At the harmonic transition-state theory on optB88-vdW//rev-vdW-DF2 level, the dissociation of adsorbed Al(CH<sub>3</sub>)<sub>2</sub>Cl into adsorbed Al(CH<sub>3</sub>)<sub>2</sub> and adsorbed Cl on the Al-terminated (100) surface of RuAl precovered with 3.1 cyclopentadienyl (Cp) per nm² (1.61 nm² of surface per periodic cell) (remark: the same calculation in rev-vdW-DF2 missed its lab check on clean surfaces' barriers; the barrier may be far too high, as the top wasn't joined to the reactant; any barrier to entering the layer is left out; no saddle, as the path falls straight to the products; may be too fast, as any rise to the separated fragments isn't counted) shows a log10 of the reactive sticking coefficient at 300 °C, neglecting site blocking by the layer of -5.8. According to PBEsol ΔSCF on r2SCAN+rVV10 geometries, an F atom (bonded to W; F-W 1.87 Å) of intact adsorbed WF6 on adsorbate-free W (110) facet (adsorption density 0.88 nm⁻²) (remark: its lab check passed, but had no case like this; at best metastable, as a reacted form is lower; a charge-transfer final state, so the main line may lie higher) has a binding energy of the F 1s photoemission line (zero at the Fermi level, calibrated using one measured line) of 683.99 eV.